First-principles data

Crystal & Case & Theory & Remark & Result \\
\hline
bare Cu(111) & ordered monolayer of the carboxylic acid C13H23F3O2 (R-COOH → RCOO* + ½ H2, R = 12,12,12-trifluorododecyl), 3.04 molecules per nm², 1 per cell & optB88-vdW on rev-vdW-DF2 geometries & this kind of calculation missed its lab check; such changes were mostly too negative; noisy by about 0.05 eV & change in work function on coating -0.19 eV \\
bare rutile TiO2(110) & ordered monolayer of the thiol C8H18S (R-SH → RS* + H*, R = octyl, H* on a surface anion), packing density 3.49 molecules/nm², 2 per supercell & optB88-vdW on rev-vdW-DF2 geometries & this kind of calculation missed its lab check; sensitive to the slab's thickness; such changes were mostly too negative; protons moved, so the layer isn't quite the equation's product & change in work function on coating (the step in the vacuum level, with no band bending) -1.18 eV \\
pristine (100) face of TiN & ordered monolayer of the carboxylic acid C7H6O2 (R-COOH → RCOO* + ½ H2, R = phenyl), packing density 3.2 molecules/nm², 2 per supercell & r2SCAN+rVV10 on rev-vdW-DF2 geometries & this kind of calculation missed its lab check; such changes were mostly too negative & change in work function on coating -0.01 eV \\
clean tungsten (110) surface & ordered monolayer of the thiol C12H26S (R-SH → RS* + ½ H2, R = dodecyl), packing density 3.54 molecules/nm², 1 per supercell & optB88-vdW on rev-vdW-DF2 geometries & this kind of calculation missed its lab check; such changes were mostly too negative; noisy by about 0.05 eV & change in work function on coating -1.73 eV \\
bare wurtzite ZnO(10-10) & ordered monolayer of the thiol C12H26S (R-SH → RS* + H*, R = dodecyl, H* on a surface anion), packing density 3.98 molecules/nm², 2 per supercell & rev-vdW-DF2 & this kind of calculation missed its lab check; such changes were mostly too negative & change in work function on coating (the step in the vacuum level, with no band bending) -0.73 eV \\
clean silver (111) surface & ordered monolayer of the carboxylic acid C19H38O2 (R-COOH → RCOO* + ½ H2, R = octadecyl), packing density 5.56 molecules/nm², 2 per supercell & BEEF-vdW on rev-vdW-DF2 geometries & this kind of calculation missed its lab check; such changes were mostly too negative & change in work function on coating -0.05 eV \\
clean gold (111) surface & ordered monolayer of the alkyne C10H18 (R-C≡CH → RCC* + ½ H2, R = octyl), packing density 3.92 molecules/nm², 2 per supercell & BEEF-vdW on rev-vdW-DF2 geometries & this kind of calculation missed its lab check; such changes were mostly too negative; without the herringbone reconstruction & change in work function on coating -1.74 eV \\
pristine (111) face of Cu$_2$O & ordered monolayer of the phosphonic acid C6H2F5O3P (R-PO(OH)2 → RPO3H* + H*, R = pentafluorophenyl, H* on a surface anion), packing density 3.23 molecules/nm², 2 per supercell & r2SCAN+rVV10 on rev-vdW-DF2 geometries & this kind of calculation missed its lab check; such changes were mostly too negative; a non-stoichiometric surface may be more stable; includes a rearrangement of the surface & change in work function on coating (the step in the vacuum level, with no band bending) 0.56 eV \\
OH-terminated α-quartz SiO$_2$(0001) with 9.7 geminal OH groups per nm² & ordered monolayer of the silanetriol C10H7F17O3Si (O-H* + R-Si(OH)3 → O-Si(OH)2R* + H2O, R = 1H,1H,2H,2H-perfluorodecyl), packing density 3.25 molecules/nm², 2 per supercell & BEEF-vdW on rev-vdW-DF2 geometries & this kind of calculation missed its lab check; such changes were mostly too negative; the silanes aren't cross-linked & change in work function on coating (the step in the vacuum level, with no band bending) 1.38 eV \\
HfO$_2$(001) (monoclinic, clean surface) & ordered monolayer of the amine C6H7N (R-NH2 → RNH2*, R = phenyl), packing density 3.79 molecules/nm², 2 per supercell & rev-vdW-DF2 & this kind of calculation missed its lab check; such changes were mostly too negative & change in work function on coating (the step in the vacuum level, with no band bending) -1.81 eV \\
clean cobalt (0001) surface & ordered monolayer of the phosphonic acid C8H19O3P (R-PO(OH)2 → RPO3* + H2, R = octyl), packing density 3.17 molecules/nm², 1 per supercell & BEEF-vdW on rev-vdW-DF2 geometries & this kind of calculation missed its lab check; such changes were mostly too negative & change in work function on coating -0.92 eV \\
β-Si$_3$N$_4$(0001) surface with 6.0 OH/nm² and 6.0 NH/nm² & ordered monolayer of the silanetriol C8H20O3Si (O-H* + R-Si(OH)3 → O-Si(OH)2R* + H2O, R = octyl), packing density 2 molecules/nm², 1 per supercell & r2SCAN+rVV10 on rev-vdW-DF2 geometries & this kind of calculation missed its lab check; such changes were mostly too negative; the silanes aren't cross-linked & change in work function on coating (the step in the vacuum level, with no band bending) -0.81 eV \\
clean molybdenum (110) surface & ordered monolayer of the alcohol C18H38O (R-OH → RO* + ½ H2, R = octadecyl), packing density 4.09 molecules/nm², 2 per supercell & optB88-vdW on rev-vdW-DF2 geometries & this kind of calculation missed its lab check; such changes were mostly too negative; noisy by about 0.05 eV & change in work function on coating -1.97 eV \\
WO$_3$(001) (monoclinic, clean surface) & ordered monolayer of the thiol C11H22S (R-SH → RS* + H*, R = undec-10-enyl, H* on a surface anion), packing density 3.69 molecules/nm², 2 per supercell & r2SCAN+rVV10 on rev-vdW-DF2 geometries & this kind of calculation missed its lab check; such changes were mostly too negative; protons moved, so the layer isn't quite the equation's product & change in work function on coating (the step in the vacuum level, with no band bending) -1.72 eV \\
H-capped Si(111) (every first-layer Si bearing a single H) & ordered monolayer of the alkene C13H26 (Si-H* + R-CH=CH2 → Si-CH2CH2R*, R = undecyl), packing density 3.91 molecules/nm², 2 per supercell & rev-vdW-DF2 & this kind of calculation missed its lab check; such changes were mostly too negative & change in work function on coating (the step in the vacuum level, with no band bending) -0.65 eV \\
bare monoclinic ZrO2(-111) & ordered monolayer of the thiol C11H24S (R-SH → RS* + H*, R = undecyl, H* on a surface anion), 2.25 molecules per nm², 1 per cell & optB88-vdW on rev-vdW-DF2 geometries & this kind of calculation missed its lab check; such changes were mostly too negative & change in work function on coating (the step in the vacuum level, with no band bending) -0.70 eV \\
OH-terminated α-Al$_2$O$_3$(0001) with a bridging OH density of 15.3 nm⁻² & ordered monolayer of the aminosilane C14H16F17NSi (O-H* + R-SiMe2(NMe2) → O-SiMe2R* + HNMe2, R = 1H,1H,2H,2H-perfluorodecyl), packing density 2.04 molecules/nm², 2 per supercell & optB88-vdW on rev-vdW-DF2 geometries & this kind of calculation missed its lab check; such changes were mostly too negative & change in work function on coating (the step in the vacuum level, with no band bending) 1.00 eV \\
4H-SiC(0001), with one OH on each top Si atom & ordered monolayer of the aminosilane C22H49NSi (O-H* + R-SiMe2(NMe2) → O-SiMe2R* + HNMe2, R = octadecyl), packing density 2.04 molecules/nm², 1 per supercell & optB88-vdW on rev-vdW-DF2 geometries & this kind of calculation missed its lab check; on the hexagonally stacked one of this polytype's two terraces; such changes were mostly too negative & change in work function on coating (the step in the vacuum level, with no band bending) -0.01 eV \\